NbRe<sub>3</sub> [Cmmm, No. 65] by SevenNet-l3i5 (machine-learned potential) => cell volume per atom 15.7 Å³/atom
FeB2 [Pnma], +2% biaxial strain in the (010) plane, other dimensions held by DFT-r2SCAN => E(ε) − E(0) 12.96 meV atom⁻¹, direction-averaged in-plane stress σ<sub>ip</sub> (positive for tension) 14.16 GPa
NaLiCl2 [P4/mmm] by DFT-PBE => Hill shear modulus 16.74 GPa, Hill-averaged Young's modulus 41.65 GPa, C<sub>11</sub> 49.18 GPa, C<sub>12</sub> 17.10 GPa, C<sub>13</sub> 15.19 GPa
Al<sub>4</sub>PAs<sub>3</sub> [Cm, No. 8], -2.25% biaxial strain in the (001) plane, other dimensions held by GFN1-xTB (tight binding) => E(ε) − E(0) 11.36 meV atom⁻¹, direction-averaged in-plane stress σ<sub>ip</sub> (positive for tension) -3.947 GPa